Calculated properties

[PET-MAD-S 1.6 (machine-learned potential)] Nb2TeSeS2 [Pm] (remark: doubtful: it includes the strain energy of another functional's geometry): energy of mixing from NbSeS and NbTeS in the R3m structure = -7.746 meV/atom